Calculated properties

At the r²SCAN level, an N vacancy close to the Si3N4/Al0.25Ga0.75N interface for the two polar orientations of Al0.25Ga0.75N (3.7 Å into amorphous Si3N4 from interface 2 (N face, (000-1), of Al0.25Ga0.75N), site bonded to 3 Si) (remark: one site in one model; one charge is only metastable; the glass itself may hold the carrier; the same calculation in HSE06 missed its lab check) shows a Fermi level position above the Al0.25Ga0.75N VBM where the stable charge state changes between +2 and +1 of -0.02 eV.
According to HSE, N vacancy close to the Al0.25Ga0.75N(0001)/Al2O3 interface (Al0.25Ga0.75N (000-1) N-face against Al2O3, interface 2, 6.1 Å into Al0.25Ga0.75N, site bonded to 1 Al + 3 Ga) (remark: one site in one model; this method missed its lab check) has a Fermi level position above the Al0.25Ga0.75N VBM where the stable charge state changes between +3 and +1 of 0.57 eV, an E_C − E_t (+3/+1, Al0.25Ga0.75N) of 3.14 eV, a defect level (+3/+1) above E_V of a-Al2O3 of 1.62 eV, a CTL (+3/+1) depth below the a-Al2O3 CBM of 3.82 eV, a Fermi level position above the Al0.25Ga0.75N VBM where the stable charge state changes between +1 and 0 of 3.33 eV and an E_C − E_t (+1/0, Al0.25Ga0.75N) of 0.39 eV.